| crystal | symmetry | system | method | remark | ²⁹Si isotropic hyperfine coupling constant [MHz] | ²⁹Si dipolar hyperfine coupling T (A∥ = a_iso + 2T) [MHz] |
|---|---|---|---|---|---|---|
| 4H-silicon carbide | - | C(Si)–Mg(Si) complex, 4H polytype, charge 0, spin 1, on the hexagonal site of Si and the quasi-cubic site of Si, about C1 symmetry, nucleus: Si with 4 C at 1.82 to 1.89 Å, 1.86 Å from the atom with the most spin | r2SCAN on HSE06 geometries | the ground state is unsure; the isotropic part lacks core polarization | 21.3 | 0.32 |
| Si2N2O | Cmc21 | Al on Si's site next to Al on Si's site, charge 0, spin 1, about C1 symmetry, nucleus: Si with 1 O at 1.61 Å and 3 N at 1.70 to 1.76 Å, 4.35 Å from the atom with the most spin | PBEsol on HSE06 geometries | the isotropic part lacks core polarization | 8.37 | -0.13 |
| diamond cubic Si | Fd-3m | Au on Si's site next to interstitial Mn, charge +1, spin 3/2, about C3v symmetry, nucleus: Si with 4 Si at 2.34 to 2.35 Å, 4.84 Å from the atom with the most spin, mean of 3 alike | DD-PBE0 on HSE06 geometries | may be spin-contaminated; sensitive to the k-mesh; the isotropic part lacks core polarization | -8.03 | -0.87 |
| β-silicon nitride | - | Hg(Si), charge -1, spin 1/2, about Cs symmetry, nucleus: Si with 4 N at 1.69 to 1.73 Å, 1.69 Å from the atom with the most spin | DD-PBE0 on HSE06 geometries | the isotropic part lacks core polarization | 11.3 | -2.27 |